Calculated properties

Crystal  Theory  Remark  Energy of substitutional Mo above the most favourable Mo configuration there [eV]  Relative energy of the substitutional Mo–vacancy pair on Ru sites, referenced to the most stable Mo state there [eV]
Mo diffusion along the (20-21)[1-210] symmetric tilt grain boundary in hcp Ru  DFT (r2SCAN)  this method missed its lab check  0.00  1.75